{"formula": "4H-silicon carbide", "case": "substitutional vanadium on the Si site neighboring the C self-interstitial, lowest formation energy configuration for each q", "xc": "DD-r2SCAN", "remark": "not checked against measurements", "defect relaxation volume for q = 0 [Å^3]": 13.8, "formation energy sensitivity to equibiaxial tensile strain in the (001) plane for the defect with charge 0, ∂E_form/∂ε [meV/%]": -503, "lowest slope of formation energy vs. tensile strain among defect orientations, uniaxial stress along [100], charge 0 [meV/%]": -258, "maximum ∂E_form/∂ε over orientations, uniaxial tension along [100] with lateral relaxation, charge state 0 [meV/%]": -87}
{"formula": "zinc-blende gallium arsenide", "case": "substitutional Zn on the Ga site, lowest formation energy configuration for each q", "xc": "DFT-HSE06", "charge-state -1 relaxation volume, Fermi level pinned to the valence band edge [Å^3]": -0.5, "V_rel (q = -1, EF = CBM) [Å^3]": -19.2, "strain derivative of the defect formation energy, dE_f/dε, for biaxial tension in the (001) plane, q = -1, EF at the VBM [meV/%]": 3, "rate of change of formation energy with axial tensile strain, stress applied along [110] only, charge -1, electron chemical potential at the valence band maximum [meV/%]": 1}
{"formula": "alpha-Al2O3", "sg": "R-3c", "case": "interstitial Rh, in its lowest form at each charge", "xc": "DD-r2SCAN", "remark": "not checked against measurements", "charge-state +3 relaxation volume, Fermi level pinned to the valence band edge [Å^3]": 17.6, "V_rel (q = +3, EF = CBM) [Å^3]": 41.7, "strain derivative of the defect formation energy, dE_f/dε, for biaxial tension in the (001) plane, q = +3, EF at the VBM [meV/%]": 19, "rate of change of formation energy with axial tensile strain, stress applied along [100] only, charge +3, electron chemical potential at the valence band maximum [meV/%]": 7}
{"formula": "diamond cubic silicon", "case": "Ga-Cr pair (Ga_Si–Crᵢ), lowest formation energy configuration for each q", "xc": "DFT-HSE06", "defect relaxation volume for q = 0 [Å^3]": 11.3, "formation energy sensitivity to equibiaxial tensile strain in the (001) plane for the defect with charge 0, ∂E_form/∂ε [meV/%]": -87, "lowest slope of formation energy vs. tensile strain among defect orientations, uniaxial stress along [110], charge 0 [meV/%]": -44, "maximum ∂E_form/∂ε over orientations, uniaxial tension along [110] with lateral relaxation, charge state 0 [meV/%]": -38}
{"formula": "rutile tin dioxide", "case": "substitutional Os on the Sn site, lowest formation energy configuration for each q", "xc": "DFT-HSE06", "remark": "not checked against measurements", "charge-state +1 relaxation volume, Fermi level pinned to the valence band edge [Å^3]": -4.6, "V_rel (q = +1, EF = CBM) [Å^3]": 4.2}
{"formula": "wurtzite AlN", "sg": "P63mc", "case": "Hf on Al's site next to S on N's site, in its lowest form at each charge", "xc": "DFT-r2SCAN", "remark": "the pair may not be bound; not checked against measurements", "charge-state +2 relaxation volume, Fermi level pinned to the valence band edge [Å^3]": 20.8, "V_rel (q = +2, EF = CBM) [Å^3]": 34.3, "strain derivative of the defect formation energy, dE_f/dε, for biaxial tension in the (001) plane, q = +2, EF at the VBM [meV/%]": -338, "rate of change of formation energy with axial tensile strain, stress applied along [100] only, charge +2, electron chemical potential at the valence band maximum [meV/%]": -120}
{"formula": "wurtzite GaN", "sg": "P63mc", "case": "Li on Ga's site next to interstitial H, in its lowest form at each charge", "xc": "DFT-HSE06", "remark": "not checked against measurements", "charge-state -1 relaxation volume, Fermi level pinned to the valence band edge [Å^3]": 3.7, "V_rel (q = -1, EF = CBM) [Å^3]": -2.4, "strain derivative of the defect formation energy, dE_f/dε, for biaxial tension in the (001) plane, q = -1, EF at the VBM [meV/%]": -43, "rate of change of formation energy with axial tensile strain, stress applied along [100] only, charge -1, electron chemical potential at the valence band maximum [meV/%]": -15}
{"formula": "MgO", "sg": "Fm-3m", "case": "interstitial S, in the lowest form on its migration path", "xc": "DFT-r2SCAN", "remark": "a rival form or path lies close; not checked against measurements", "defect relaxation volume for q = 0 [Å^3]": 30.4}
{"formula": "Ni3Al", "sg": "Pm-3m", "case": "N trapped at a vacancy of Al, N next to 5 Ni, one Ni atom moved from its own site to a site of Al", "xc": "DFT-r2SCAN", "remark": "run without spin, though r2SCAN would give the crystal moments; rough, from a coarse k-mesh", "trace of the relaxation volume tensor [Å^3]": 2.4}
{"formula": "β-Ga2O3", "sg": "C2/m", "case": "Ca on Ga's site next to Si on Ga's site, in its lowest form at each charge", "xc": "DFT-HSE06", "remark": "not checked against measurements", "defect relaxation volume for q = 0 [Å^3]": 7.7, "formation energy sensitivity to equibiaxial tensile strain in the (001) plane for the defect with charge 0, ∂E_form/∂ε [meV/%]": -166, "dE_f/dε (uniaxial stress ∥ [100], tensile ε > 0, q = 0) [meV/%]": -50}
{"formula": "monoclinic zirconia", "sg": "P2₁/c", "case": "Nb-Si pair (Nb_Zr–Si_Zr), lowest formation energy configuration for each q", "xc": "DFT-r2SCAN", "remark": "not checked against measurements", "charge-state -1 relaxation volume, Fermi level pinned to the valence band edge [Å^3]": 3.8, "V_rel (q = -1, EF = CBM) [Å^3]": 3.7}
{"formula": "C-type yttrium oxide", "case": "Hf-vacancy pair (Hf_Y–V_O), lowest formation energy configuration for each q", "xc": "DFT-HSE06", "remark": "not checked against measurements", "charge-state +1 relaxation volume, Fermi level pinned to the valence band edge [Å^3]": -6.3, "V_rel (q = +1, EF = CBM) [Å^3]": -1.6, "biaxial strain coefficient of the defect formation energy ((001) plane, tensile positive), lowest value over all orientations, charge state +1, Fermi energy at the valence-band edge [meV/%]": 54, "biaxial strain coefficient of the defect formation energy ((001) plane, tensile positive), highest value over all orientations, charge state +1, Fermi energy at the valence-band edge [meV/%]": 65, "strain derivative of the defect formation energy for uniaxial stress along [110] (tensile strain positive), charge state +1, EF at the VBM, minimum over defect orientations [meV/%]": 0, "strain coefficient of the formation energy (tension positive) for uniaxial loading along [110] with free lateral relaxation, most positive over orientations, charge +1, Fermi level at EV [meV/%]": 44}
{"formula": "TaSi2", "sg": "P6222", "case": "O migration by the interstitial mechanism, at the highest saddle for diffusion within the (001) plane, O next to 2 Si and 1 Ta", "xc": "DFT-r2SCAN", "remark": "rough, from a coarse k-mesh", "trace of the relaxation volume tensor [Å^3]": 10.6}
{"formula": "hexagonal titanium aluminum carbide (Ti₂AlC)", "sg": "P6₃/mmc", "case": "V_Ti–F complex, F with 3 Ti neighbors, one Al vacates its site to form the antisite Al_Ti", "xc": "DFT-r2SCAN", "remark": "rough, from a coarse k-mesh", "trace of the relaxation volume tensor [Å^3]": -2.2}
{"formula": "CuAu-I ordered InGaAs2", "sg": "P-4m2", "case": "Be on Ga's site next to Si on In's site, an ordered alloy, in its lowest form at each charge", "xc": "DD-r2SCAN", "remark": "not checked against measurements", "defect relaxation volume for q = 0 [Å^3]": -27.7, "formation energy sensitivity to equibiaxial tensile strain in the (001) plane for the defect with charge 0, ∂E_form/∂ε [meV/%]": 99, "formation energy change per unit tensile strain under uniaxial stress along [100] (tetragonal axes), lowest value over orientations, q = 0 [meV/%]": 48, "maximum strain derivative of the defect formation energy over orientations, uniaxial tension along [100] of the tetragonal cell, charge state 0 [meV/%]": 50}
{"formula": "wurtzite zinc oxide", "sg": "P6₃mc", "case": "Cu-Si pair (Cu_Zn–Si_Zn), lowest formation energy configuration for each q", "xc": "DFT-HSE06", "remark": "not checked against measurements", "charge-state +1 relaxation volume, Fermi level pinned to the valence band edge [Å^3]": 0.6, "V_rel (q = +1, EF = CBM) [Å^3]": 3.2, "strain derivative of the defect formation energy, dE_f/dε, for biaxial tension in the (001) plane, q = +1, EF at the VBM [meV/%]": -21, "strain derivative of the defect formation energy for uniaxial stress along [100] (tensile strain positive), charge state +1, EF at the VBM, minimum over defect orientations [meV/%]": -28, "strain coefficient of the formation energy (tension positive) for uniaxial loading along [100] with free lateral relaxation, most positive over orientations, charge +1, Fermi level at EV [meV/%]": 9}
{"formula": "baddeleyite-type hafnium oxide", "case": "La-H pair (La_Hf–Hᵢ), lowest formation energy configuration for each q", "xc": "DFT-r2SCAN", "remark": "not checked against measurements", "defect relaxation volume for q = 0 [Å^3]": 13.9, "formation energy sensitivity to equibiaxial tensile strain in the (001) plane for the defect with charge 0, ∂E_form/∂ε [meV/%]": -305, "dE_f/dε (uniaxial stress ∥ [100], tensile ε > 0, q = 0) [meV/%]": -88}
{"formula": "cubic boron nitride", "sg": "F4̄3m", "case": "Co at an interstitial site, ground-state configuration along the migration path", "xc": "DFT-PBEsol", "remark": "a rival form or path lies close; not checked against measurements", "charge-state +1 relaxation volume, Fermi level pinned to the valence band edge [Å^3]": 14.8, "V_rel (q = +1, EF = CBM) [Å^3]": 15.3}
{"formula": "cubic palladium", "sg": "Fm3̄m", "case": "Br at an interstitial site, lowest-energy site, Br coordinated by 6 Pd", "xc": "DFT-r2SCAN", "remark": "run without spin, though r2SCAN would give the crystal moments; rough, from a coarse k-mesh", "trace of the relaxation volume tensor [Å^3]": 30.0}
{"formula": "B3 aluminum arsenide", "case": "N-vacancy pair (N_As–V_As), ground-state configuration along the migration path", "xc": "DFT-PBEsol", "remark": "not checked against measurements", "charge-state -1 relaxation volume, Fermi level pinned to the valence band edge [Å^3]": -60.0, "V_rel (q = -1, EF = CBM) [Å^3]": -56.3}
{"formula": "diamond-cubic germanium", "sg": "Fd3̄m", "case": "N-Sb pair (N_Ge–Sb_Ge), lowest formation energy configuration for each q", "xc": "DD-r2SCAN", "defect relaxation volume for q = 0 [Å^3]": -10.3, "formation energy sensitivity to equibiaxial tensile strain in the (001) plane for the defect with charge 0, ∂E_form/∂ε [meV/%]": 62, "lowest slope of formation energy vs. tensile strain among defect orientations, uniaxial stress along [110], charge 0 [meV/%]": -35, "maximum ∂E_form/∂ε over orientations, uniaxial tension along [110] with lateral relaxation, charge state 0 [meV/%]": 96}
{"formula": "cubic zinc telluride", "sg": "F4̄3m", "case": "substitutional Cl on the Te site, lowest formation energy configuration for each q", "xc": "DFT-r2SCAN", "remark": "not checked against measurements", "charge-state +1 relaxation volume, Fermi level pinned to the valence band edge [Å^3]": 2.0, "V_rel (q = +1, EF = CBM) [Å^3]": 18.1, "strain derivative of the defect formation energy, dE_f/dε, for biaxial tension in the (001) plane, q = +1, EF at the VBM [meV/%]": -6, "strain derivative of the defect formation energy for uniaxial stress along [110] (tensile strain positive), charge state +1, EF at the VBM, minimum over defect orientations [meV/%]": -12, "strain coefficient of the formation energy (tension positive) for uniaxial loading along [110] with free lateral relaxation, most positive over orientations, charge +1, Fermi level at EV [meV/%]": 6}
{"formula": "rhombohedral perovskite lanthanum aluminate", "case": "Ca-Mg pair (Ca_La–Mg_Al), lowest formation energy configuration for each q", "xc": "DFT-r2SCAN", "remark": "rough, as the host's stress is far from linear; not checked against measurements", "defect relaxation volume for q = 0 [Å^3]": 7.5, "formation energy sensitivity to equibiaxial tensile strain in the (001) plane for the defect with charge 0, ∂E_form/∂ε [meV/%]": -97, "lowest slope of formation energy vs. tensile strain among defect orientations, uniaxial stress along [100], charge 0 [meV/%]": -101, "maximum ∂E_form/∂ε over orientations, uniaxial tension along [100] with lateral relaxation, charge state 0 [meV/%]": 50}
{"formula": "cubic trimolybdenum silicide", "sg": "Pm3̄n", "case": "B at an interstitial site, energetically preferred site, B with 1 Si and 4 Mo neighbors", "xc": "DFT-r2SCAN", "remark": "rough, from a coarse k-mesh", "trace of the relaxation volume tensor [Å^3]": 10.9}